Computed values

Mg2SiGeAs4 (I-4) by vdW-DF3-opt2 → average electron effective mass 0.09 m_e
MgLuNO (P4/mmm) by PBEsol → average electron effective mass 0.17 m_e
SrSnSeO6 (P312) by r2SCAN → average electron effective mass 0.49 m_e
NaCa2PO (P4/mmm) by r2SCAN+D3(BJ) → average electron effective mass 0.28 m_e
KCa2InI6 (R3) by LDA → average electron effective mass 0.76 m_e
K2HSCl (P21/m) by r2SCAN → average electron effective mass 0.45 m_e
CsRb2YI6 (R3) by PBEsol (remark: doubtful) → average electron effective mass 3.37 m_e
SrPb2SnTe4 (P2/m) by PBEsol (remark: doubtful) → average electron effective mass 0.12 m_e
GdScCu2O2Te2 (P4mm) by AM05+U → average electron effective mass 0.99 m_e
ordered Sn0.25Si0.75O2 (P1) by vdW-DF-C09 → average electron effective mass 1.36 m_e
ordered SrSb0.5As2.5 (Cm) by HISS → average electron effective mass 0.30 m_e
LiBiTe2 (R-3m) by PBEsol → average electron effective mass 0.15 m_e
BaPbWO6 (P312) by MS1 → average electron effective mass 0.47 m_e
In2B2PAs3 (Cm) by TASK → average electron effective mass 0.25 m_e
Tl2Na2TiTe4 (C222) by LDA (remark: doubtful) → average electron effective mass 1.51 m_e
B7N4P3 (I-4m2) by SCAN+rVV10 (remark: doubtful) → average electron effective mass 0.79 m_e
Ac4N2S3 (C2/m) by HSE06 → average electron effective mass 0.89 m_e
BaSrZnAs2 (Cmc21) by PBEsol → average electron effective mass 0.12 m_e
NaSr2InI6 (R3) by PBEsol → average electron effective mass 0.77 m_e
NbS2IBr (P-1) by r2SCAN+D3(BJ) → average electron effective mass 1.12 m_e
vacancy-ordered double perovskite Cs2ZrBr6 (Fm-3m) by TM (remark: doubtful) → average electron effective mass 1.57 m_e
ordered Ba0.8Ca0.2S (R-3m) by PBEsol → average electron effective mass 0.43 m_e
CsRbK2Au2P2 (Pm) by AK13 (remark: doubtful) → average electron effective mass 0.53 m_e
InGa2Al2As5 (Imm2) by PBEsol → average electron effective mass 0.05 m_e
K4AuBr2Cl (P2/m) by optB88-vdW → average electron effective mass 0.69 m_e
Zn3CdS2Se2 (Cm) by optB86b-vdW → average electron effective mass 0.11 m_e
Rb2AuCl (R-3m) by LDA → average electron effective mass 0.41 m_e
MoWOF8 (Cm) by rVV10 (remark: doubtful) → average electron effective mass 3.83 m_e
RbKPtF6 (P312) by r2SCAN (remark: doubtful) → average electron effective mass 6.69 m_e
ordered Sb2Se0.5Te2.5 (R-3m) by r2SCAN+rVV10 (remark: doubtful: the gap is so narrow that the bands may be inverted) → average electron effective mass 0.10 m_e
CaAl2B2O7 (R32) by LDA → average electron effective mass 0.55 m_e
LiYSSe (R3m) by PBEsol → average electron effective mass 0.42 m_e